Computed values

## 4H-SiC in P6₃mc, Ir atom occupying a Si lattice site, 4H polytype, charge 0, spin 1/2, on the hexagonal site of Si, about Cs symmetry, nucleus: Ir with 4 C at 1.99 to 2.05 Å, part of the defect and with the most spin
r²SCAN on HSE06 geometries results
remark: transition-metal guests' couplings missed their lab check; the orbital term is left out, and may be large; the isotropic part lacks core polarization; in a test radical the isotropic part was over 25% off the all-electron value
anisotropic ¹⁹³Ir hyperfine constant b (A∥ = a + 2b): 26.3 MHz

## rutile GeO₂, Ir atom occupying a Ge lattice site, charge 0, spin 1/2, about D2h symmetry, nucleus: Ir with 6 O at 1.94 to 1.97 Å, part of the defect and with the most spin
r²SCAN on HSE06 geometries results
remark: transition-metal guests' couplings missed their lab check; the orbital term is left out, and may be large; the isotropic part lacks core polarization; in a test radical the isotropic part was over 25% off the all-electron value
anisotropic ¹⁹³Ir hyperfine constant b (A∥ = a + 2b): -18.7 MHz

## ZnGaInO₄ in P2/m, Ir atom occupying a Ga lattice site, Ga and Zn ordered in rows, charge 0, spin 1, about Cs symmetry, nucleus: Ir with 5 O at 2.02 to 2.10 Å, part of the defect and with the most spin
hybrid DFT (HSE06) results
remark: transition-metal guests' couplings missed their lab check; the orbital term is left out, and may be large; the isotropic part lacks core polarization; in a test radical the isotropic part was over 25% off the all-electron value
anisotropic ¹⁹³Ir hyperfine constant b (A∥ = a + 2b): -22.1 MHz

## alpha-Al₂O₃ in R3̄c, Ir interstitial defect, charge -2, spin 1/2, about C1 symmetry, nucleus: Ir with 4 Al at 2.21 to 2.53 Å and 4 O at 2.28 to 2.51 Å, part of the defect and with the most spin
r²SCAN on HSE06 geometries results
remark: transition-metal guests' couplings missed their lab check; a lower, rearranged state exists; the orbital term is left out, and may be large; the isotropic part lacks core polarization; in a test radical the isotropic part was over 25% off the all-electron value
anisotropic ¹⁹³Ir hyperfine constant b (A∥ = a + 2b): 7.96 MHz

## c-In₂O₃, Ir atom occupying an In lattice site, charge +3, spin 3/2, on the In site with 6 O at a mean 2.18 Å, about S6 symmetry, nucleus: Ir with 6 O at 1.93 Å, part of the defect and with the most spin
DD-PBE0 on HSE06 geometries results
remark: transition-metal guests' couplings missed their lab check; the orbital term is left out, and may be large; the isotropic part lacks core polarization
anisotropic ¹⁹³Ir hyperfine constant b (A∥ = a + 2b): 0.27 MHz